CsAlTiO4 [F-43m], temperature: 1200; PET-MAD; mean CLTE, 300 K to 1200 K (MD, universal potential) 1.5 10⁻⁶/K; max-to-min spread Δα of the unit-cell axial expansivities between 300 and 1200 K in MD simulations using a universal potential 0.0 10⁻⁶/K
Zr15O2 [P-3], temperature: 1200; PET-MAD; mean CLTE, 300 K to 1200 K (MD, universal potential) 8.3 10⁻⁶/K
scheelite LiYF4, temperature: 1200; PET-MAD; mean CLTE, 300 K to 1200 K (MD, universal potential) 21.4 10⁻⁶/K; max-to-min spread Δα of the unit-cell axial expansivities between 300 and 1200 K in MD simulations using a universal potential 7.8 10⁻⁶/K
GdRh2GeSi [I4mm], temperature: 1200; PET-OMat; mean CLTE, 300 K to 1200 K (MD, universal potential) 11.8 10⁻⁶/K; max-to-min spread Δα of the unit-cell axial expansivities between 300 and 1200 K in MD simulations using a universal potential 9.2 10⁻⁶/K
LuAuSn [F-43m], temperature: 1200; PET-MAD; mean CLTE, 300 K to 1200 K (MD, universal potential) 13.1 10⁻⁶/K; max-to-min spread Δα of the unit-cell axial expansivities between 300 and 1200 K in MD simulations using a universal potential 0.0 10⁻⁶/K
tetragonal LaVO4 [I41/amd], temperature: 1200; PET-MAD; mean CLTE, 300 K to 1200 K (MD, universal potential) 5.3 10⁻⁶/K; max-to-min spread Δα of the unit-cell axial expansivities between 300 and 1200 K in MD simulations using a universal potential 6.1 10⁻⁶/K
LiGaSi2O6 [Aea2], temperature: 1200; PET-MAD; mean CLTE, 300 K to 1200 K (MD, universal potential) 7.8 10⁻⁶/K
CePtSi [Imm2], temperature: 1200; PET-OMat, by classical dynamics; mean CLTE, 300 K to 1200 K (MD, universal potential) 11.7 10⁻⁶/K
GdPt2Si [Pnma], temperature: 1200; PET-OMat; mean CLTE, 300 K to 1200 K (MD, universal potential) 15.1 10⁻⁶/K; max-to-min spread Δα of the unit-cell axial expansivities between 300 and 1200 K in MD simulations using a universal potential 11.4 10⁻⁶/K
ThVO4 [I41/amd], temperature: 1200; PET-OMat, by classical dynamics; mean CLTE, 300 K to 1200 K (MD, universal potential) 5.2 10⁻⁶/K